Ge–O bond cleavage in Ge(OH)₂F-OGe(OH)₃ (a cluster model of GeO₂) by H₃PO₄ in aqueous solution, 3 further explicit waters, etchant at 1 mol/L, associative path
functional: ωB97M-V/SMD//B3LYP-D4
remark: this method missed its lab check
Gibbs free energy barrier at 25 °C (largest rise from the reactants or any preceding minimum): 44.4 kJ/mol
common logarithm of the transition-state theory (TST) rate per bond per second in 1 molar etchant at 25 °C: 5.0
dilute-limit log k at 25 °C (k = second-order Eyring rate constant per bond in M⁻¹ s⁻¹): 6.7

polar orthorhombic Hf₀.₂₅Zr₀.₇₅O₂ (S.G. 29, Pca21), 4.69% O site vacancies, uncompensated, stress-free, one quasi-random Zr24Hf8O61 cell
functional: HSE06 on r²SCAN+rVV10 geometries
remark: not checked against measurements
computed band gap E_g (counting any defect levels): 2.16 eV

low-density amorphous InGaZnO₄ (5.24 g/cm³), O atom (neighbours Zn at 1.87 Å (which has 4 O), Zn at 1.97 Å (4 O), In at 2.06 Å (5 O); 2.54 Å from the defect) at interstitial H (charge 0; as H on metal; nearest metals Zn at 1.7 Å, In at 2.2 Å, Zn at 2.5 Å, Ga at 2.8 Å and In at 3.1 Å)
functional: r2SCAN
remark: a learned potential made the glass; the structure isn't a minimum in HSE06; this form is never the stable one in HSE06
isotropic component of the ¹⁷O hyperfine tensor: -27.3 MHz
principal ¹⁷O hyperfine coupling constant of smallest magnitude: -10.1 MHz
intermediate-magnitude principal component of the oxygen-17 hyperfine interaction: -10.3 MHz
largest-magnitude principal value of the ¹⁷O hyperfine tensor: -61.6 MHz

wurtzite Ga0.75Sc0.25N with B on 8.33% of the cation sites, stress-free, one quasi-random Ga32Sc12B4N48 cell
functional: HSE06
remark: not checked against measurements
k_t²: 7.0 %

3C-SiC [F4̄3m], beryllium at the carbon position (Be_{C}), charge +4, Be relaxed off the site, like an interstitial beside a vacancy, no free-carrier scattering, 1e20 defects/cm³
functional: r²SCAN + T-matrix and Boltzmann transport
remark: this method missed its lab check on dopants that give free carriers; may not be converged in the phonon mesh
lattice thermal conductivity at room temperature with defect scattering from the mass difference only: 502 W/(m K)

Ta–H bond cleavage in adsorbed TaH, leaving Ta* and H*, on TaSi₂(101̄2) with Si termination
functional: harmonic transition-state theory on rev-vdW-DF2
remark: this method missed its lab check on barriers; the surface itself rearranges
log10(k_1/s⁻¹), forward step, T = 200 °C: 7.7
log10(k_1/s⁻¹), forward step, T = 300 °C: 8.7
log10(k_1/s⁻¹), forward step, T = 400 °C: 9.3

the gas-phase dissociation AlCl(NHtBu) → Al(NHtBu) + Cl
functional: PBE0-D3(BJ)//ωB97X-D3(BJ)
remark: not checked against measurements
BDE(0 K): 3.45 eV

GB diffusion of self-interstitial Al in CsCl-type IrAl along the symmetric Σ5 (310) boundary with tilt axis [001]
functional: PBEsol
remark: not checked against measurements
energy change on moving the defect from bulk IrAl to the boundary (negative if energetically favourable): -7.71 eV

[GeCl(H₂O)₂]⁺ in aqueous solution, trigonal pyramidal, singlet
functional: B3LYP-D4/C-PCM with no outer waters
O-H bond distance (most positive H): 0.976 Å
ZPVE: 131.5 kJ/mol
CN of Ge: 3

zinc-blende GeSi [F-43m], Ag on Ge's site
functional: DD-RSH-CAM
ZPL for capture of a valence-band hole (initial charge state -1): 0.54 eV

amorphous Al₂O₃ with 7.2 OH per 100 Å² of surface, reaction O-H* + Mo(NtBu)2(NMe2)2 → O-Mo(NtBu)2(NMe2)* + HNMe2 (Mo(NtBu)2(NMe2)2 = bis(tert-butylimido)bis(dimethylamido)molybdenum) at a full inhibitor layer of acetylacetone (enol) (bound by Hacac + OH* → C5H7O2* + H2O; 3.6 per nm²), 1.11 nm² cell, gas at 10 Pa
functional: transition-state theory on HSE06-D3(BJ)//r²SCAN+rVV10
remark: not checked against measurements; a surface atom is drawn up, over an unknown barrier; an unconfirmed saddle; crowded by its periodic images; one patch of a glass that a learned potential made; the slab has a lower form; with estimated vibrations
Arrhenius activation energy E_a with the adsorbed state as initial state, T = 250 °C: 1.80 eV
common logarithm of the forward reaction rate coefficient (per second, from the adsorbed state) at 250 °C: -7.3

PtSi [Pnma], silicon on the platinum site (Si_{Pt})
functional: PBEsol + dilute-defect thermodynamics
remark: not checked against measurements; the crystal distorts easily, so it may depend on the cell
effective defect formation energy in the stoichiometric compound at low temperature: 2.05 eV

oxygen vacancy in TaN(001)/a-SiO₂/TaN(001) stack with oxygen content raised by 4.0 atoms per nm², 9.9 Å from the electrode's outer plane at interface 2, in the amorphous SiO2, at a site bonded to 2 Si, 8.0×10¹³ per cm²
functional: r2SCAN
remark: one site in one model; not checked against measurements
formation energy with E_F at the electrode Fermi level, relative to O₂ molecules: 5.72 eV
energy to move O from this site to the nearer interface (negative if favorable): 1.98 eV

AlP [F-43m], interstitial H at the intrinsic stacking fault on (111), charge +1
functional: r2SCAN
remark: not checked against measurements; the reference site may not be converged
minimum segregation energy over sites in the planar fault, for the side of the polar fault on which the defect has the lower energy, negative if bound to the fault: -0.061 eV
minimum segregation energy over sites near the planar fault, for the side of the polar fault on which the defect has the lower energy, negative if bound to the fault: -0.071 eV

clean (100)-oriented TiN surface, reaction Ru(EtCp)(dmpd) → Ru(dmpd)* + EtCp* (Ru(EtCp)(dmpd) = (2,4-dimethylpentadienyl)(ethylcyclopentadienyl)ruthenium) at a full inhibitor layer of acetic acid (bound by AcOH → C2H3O2* + ½ H2; 5.6 per nm²), 1.78 nm² cell, gas at 10 Pa
functional: transition-state theory on optB88-vdW//r²SCAN+rVV10
remark: not checked against measurements; a surface atom is drawn up, over an unknown barrier; from a constrained structure, not a true saddle; its electronic state is in doubt; with estimated vibrations
common logarithm of the forward reaction rate coefficient (per second, from the adsorbed state) at 250 °C: -49.0

clean Rh(111), surface Rh atom (bonded to H and 9 Rh; level with the adsorbate-free surface's top heavy atom; one of 4 alike) beside reacted SiH2Cl2 (split into Cl2Si (on Rh) and 2 × H (on Rh)), coverage 1.01 per nm²
functional: RPBE ΔSCF on r²SCAN+rVV10 geometries
remark: its lab check passed, but had no case like this; other products may be lower
Rh 3d5/2 core-level binding energy (CLBE, Fermi-level reference, aligned to one measured peak): 306.80 eV
Rh 3d5/2 core-level shift with respect to the substrate line: -0.42 eV